Compound; Symmetry; Case; Functional; Effective mass of electrons [m_0]
Mg4ZnCdO6; C2, No. 5; +2% uniaxial deformation along [010], cell otherwise fixed; HSE06; 0.30